Calculated properties

According to r²SCAN+rVV10, the reaction 1/2 Cl2(g) → Cl(surface) on clean Ni(111) surface after uptake of 9.6 Cl atoms/nm² (0.62 nm² cell) (remark: this method missed its lab check) has an avg. reaction energy, zero to current coverage of -2.03 eV and an average reaction energy from 6.4 per nm² to this coverage of -0.98 eV.